{"compound": "zinc-blende ZnS", "space_group": "F-43m", "method": "HSE06", "calculated widest gap near the Fermi level [eV]": 3.279, "calculated gap between filled and empty levels [eV]": 3.279, "expt.": "band gap = 3.54 eV (zincblende, 300 K, direct)"}
{"compound": "HfSnSSe3", "system": "neutral selenium-site vacancy (site 3 of 3) in a sheet, 24-site supercell", "method": "HSE06", "calculated widest gap near the Fermi level [eV]": 1.198, "calculated gap between filled and empty levels [eV]": 1.198}
{"compound": "InGaF6", "space_group": "P-31c", "system": "neutral oxygen in an interstitial position, 48-site supercell", "method": "optB88-vdW", "calculated widest gap near the Fermi level [eV]": 2.641, "calculated gap between filled and empty levels [eV]": 2.641}
{"compound": "Zn4S3Te", "space_group": "P-4m2", "system": "neutral S vacancy (site 2 of 2), 32-atom cell", "method": "HSE06", "calculated widest gap near the Fermi level [eV]": 2.223, "calculated gap between filled and empty levels [eV]": 2.223}